DFT results

- amorphous phase of Al<sub>2</sub>O<sub>3</sub>, reaction Al-O + NH3 → Al-NH2 + H-O of one molecule with one Al-O bond, one bond chosen as representative, 1.77 Å long, coordination 4 O at the attacked Al and 3 Al at the leaving O, angles to the bond at that O 115° and 118°: r2SCAN+rVV10 (remark: this method missed its lab check on reaction energies; a learned potential made the glass; other bonds change too; the search is unsure in glasses with a metal; the attacked bond doesn't fully break) reaction Gibbs energy at 25 °C and 1 bar partial pressure of each gas 2.59 eV, reaction Gibbs energy at 400 °C and 1 bar partial pressure of each gas 3.28 eV, reaction Gibbs energy at 900 °C and 1 bar partial pressure of each gas 4.15 eV
- decomposition of adsorbed CHCHC to adsorbed CHC and adsorbed CH on the Ir(211) surface: harmonic transition-state theory on optB88-vdW//rev-vdW-DF2 (remark: the same calculation in rev-vdW-DF2 missed its lab check on barriers) log10(k<sub>f</sub>/s⁻¹) at 200 °C -1.5, log10(k<sub>f</sub>/s⁻¹) at 300 °C 1.1, log10(k<sub>f</sub>/s⁻¹) at 400 °C 2.9, log10 of the reverse rate constant in s⁻¹ at 300 °C, per site at unit coverages -0.5
- an interstitial O2 molecule in amorphous InGaZnO4 of low density (5.53 g/cm³), at a site beside a void where it rests at charge 0 as a triplet O2 molecule, with O bonded to no metal, and O bonded to no metal: DD-PBE0 (remark: a learned potential made the glass; not checked against measurements, and a related check on crystals missed; one site in one model; includes a lasting rearrangement of the glass) U_eff 0.18 eV
- gas-phase reaction AlH2F → AlH + HF: rev-vdW-DF2//PBE0-D3(BJ) (remark: the same calculation in ωB97M-V missed its lab check) ΔH_298K of reaction 294.2 kJ/mol
- beta-Si<sub>3</sub>N<sub>4</sub>, Cr substitutional on Si, charge -1, spin 3/2, about Cs symmetry, nucleus: Si with 4 N at 1.68 to 1.75 Å, 3.01 Å from the atom with the most spin: DD-PBE0 on HSE06 geometries Voronoi spin population of the atom 0.006 electrons
- tetragonal GeO<sub>2</sub>, O vacancy defect, charge +1, spin 1/2, about C2v symmetry, nucleus: O with 3 Ge at 1.88 to 1.90 Å, 1.9 Å from the atom with the most spin, mean of 4 alike: PBEsol on HSE06 geometries (remark: this charge is never the stable one) isotropic ¹⁷O hyperfine constant A<sub>iso</sub> -42.3 MHz, ¹⁷O dipolar hyperfine coupling T (A∥ = a<sub>iso</sub> + 2T) -4.75 MHz, ¹⁷O quadrupole coupling constant 7.81 MHz, Voronoi spin population of the atom 0.037 electrons
- bare TiN(100), inhibitor layer of diethyl sulfide (bound by Et2S → C2H5S* + C2H5*), 1.78 nm² cell, 0.6 molecules per nm²: r2SCAN+rVV10 mean surface-adsorbate S-Ti bond length 2.65 Å, mean Bader charge of the largest adsorbed fragment of a molecule -0.61 e, Δμ per cell vs. the uninhibited surface (positive for positive end outward) -0.47 e Å
- the reaction CH3C(CH2)CH3* → CH3C(CH2)CH2* + H* on Si-terminated tetragonal MoSi2(112): harmonic transition-state theory on r2SCAN+rVV10//rev-vdW-DF2 (remark: the same calculation in rev-vdW-DF2 missed its lab check on barriers) log10(k<sub>f</sub>/s⁻¹) at 200 °C 6.5, log10(k<sub>f</sub>/s⁻¹) at 300 °C 7.8, log10(k<sub>f</sub>/s⁻¹) at 400 °C 8.7, log10 of the reverse rate constant in s⁻¹ at 300 °C, per site at unit coverages 5.2, log10 γ at 300 °C, γ = reaction probability per gas-surface collision 0.0
- amorphous In-Ga mixed oxide with a molar In-to-Ga ratio of 1:1, Ga atom (bonded to 4 O; 3.92 Å from the defect) at interstitial H (charge +1; as a hydroxyl; nearest metals In at 2.7 Å, Ga at 2.7 Å, In at 2.7 Å, Ga at 2.8 Å and In at 2.9 Å): r²SCAN (remark: not checked against measurements; a learned potential made the glass; includes a lasting rearrangement of the glass; without the cell's charged background, about 0.2 eV higher per unit of positive charge; with the core hole its sign may differ) initial-state contribution to the Ga 1s binding energy shift from the average over Ga atoms in the defect-free film 0.38 eV, defect-induced initial-state shift in the Ga 1s binding energy of the same atom 0.31 eV
- Nb (space group Im-3m), freestanding (110) thin film (t = 2.35 nm), 10-layer slab: PBEsol on rescaled r2SCAN geometries (remark: not checked against measurements) energy ΔE above the bulk crystalline phase (T = 0 K) 0.219 eV per atom, surface excess energy based on nominal area at 0 K 2.30 J/m²
- zinc-blende InP (space group F-43m), C on P's site, in its lowest form at each charge: r²SCAN trace of the relaxation volume tensor for q = -1, E<sub>F</sub> at the VBM -22.3 Å^3, defect relaxation volume in charge state -1 at E<sub>F</sub> = E<sub>CBM</sub> -36.0 Å^3, biaxial strain coefficient of the formation energy ((001) plane, tensile strain positive) in charge state -1, Fermi energy at the valence-band maximum 86 meV/%, formation energy change per unit tensile strain under [110] uniaxial stress, q = -1, E<sub>F</sub> at the valence band maximum 43 meV/%
- electron-induced loss of a singly charged fluorine cation from gas-phase C<sub>6</sub>F<sub>12</sub>O leaving neutral CF<sub>3</sub>CF<sub>2</sub>C(O)C(CF<sub>3</sub>)<sub>2</sub> and 2 free electrons, parent molecule: perfluoro(2-methyl-3-pentanone): ωB97M-V//ωB97X-D3(BJ) thermochemical threshold E<sub>th</sub>(0 K) 21.87 eV
- amorphous SiO<sub>2</sub> surface bearing 4.1 OH groups per nm², reaction O-H* + MoO2Cl2 → O-MoO2Cl* + HCl at a full inhibitor layer of (dimethylamino)trimethylsilane (bound by SiMe3(NMe2) + H* → SiC3H9* + C2H7N; 2.8 per nm²), 1.45 nm² supercell: r2SCAN+rVV10 (remark: not checked against measurements; one patch of a glass that a learned potential made; the slab has a lower form) TS energy relative to separated reactants 0.72 eV, activation barrier relative to the adsorbed state 1.16 eV, reaction energy with the products still adsorbed, referenced to the separated reactants 0.08 eV, reaction energy from the separated reactants to the separated products 0.28 eV
- MoO(acac)2(OH) adsorbed on Mo(321), acac: acetylacetonate: rev-vdW-DF2 shortest bond between an Mo atom of the adsorbate and an Mo atom of the surface 2.52 Å, shortest adsorbate-to-substrate C–Mo bond distance 2.15 Å, shortest adsorbate-to-substrate O–Mo bond distance 2.05 Å, longest C-C bond length in the adsorbate 1.51 Å, max. C-O bond length (adsorbate) 1.43 Å, max. Mo-O bond length (adsorbate) 2.26 Å
- SiH3Cl adsorbed on hydroxylated monoclinic HfO2(-111), with 2.3 terminal OH and 2.3 bridging OH per nm², coverage 0.76 per nm², intact: ωB97M-V//r2SCAN+rVV10 (remark: not checked against measurements; partly dissociated, with a bond stretched by over 18%; at best metastable, as a reacted form is lower in r2SCAN+rVV10) E<sub>ad</sub> (negative values indicate attraction to the surface) -1.47 eV
- bare ruthenium(0001), reaction [C4H7O]* + Ru(chd)(CO)3 → [C4H7O]Ru(chd)(CO)2* + CO (Ru(chd)(CO)3 = tricarbonyl(1,3-cyclohexadiene)ruthenium) at a full inhibitor layer of butanal (bound by butanal → C4H7O* + ½ H2; 3.8 per nm²), 1.57 nm² supercell, gas pressure 10 Pa: transition-state theory on r2SCAN+rVV10 (remark: not checked against measurements; an unconfirmed saddle; with estimated vibrations) log10 of the net rate per site in s⁻¹ at 150 °C, ignoring competing reactions -26.0, log10 of the net rate per site in s⁻¹ at 250 °C, ignoring competing reactions -21.8, log10 of the net rate per site in s⁻¹ at 350 °C, ignoring competing reactions -18.9